{"formula": "SiO2(101) surface (α-cristobalite) bearing 4.9 OH/nm² as single silanols", "case": "reaction O-Cr(acac)2* + H2O → O-Cr(OH)(acac)* + Hacac (co-reactant's ligand exchange; following O-H* + Cr(acac)3 → O-Cr(acac)2* + Hacac; the grafted Cr is bonded to one O and one OH of the surface), surface cell area 1.63 nm²", "xc": "rev-vdW-DF2//r2SCAN+rVV10", "remark": "r2SCAN+rVV10 missed its lab check on barriers; a lower path may exist; the path ends above the lowest product, and the step's own rise may be far lower; the saddle may be that of another motion", "overall kinetic barrier for reaction and desorption (largest cumulative climb between any state and a later one) [eV]": 2.61}